With PBEsol, we obtain for ZnIn2GeO6 (space group R3) a GH of 59.59 GPa, a Hill-averaged Young's modulus of 157.7 GPa, an elastic stiffness constant C11 of 289.2 GPa, an elastic stiffness constant C12 of 145.1 GPa and an elastic stiffness constant C13 of 80.70 GPa. With r²SCAN+rVV10, we obtain for WRuCu (space group I4mm) a density of electronic states g(E) within roughly 0.2 eV on either side of the Fermi level of 0.901 states/eV per atom and an average band velocity magnitude at EF of 2.225 10⁵ m/s.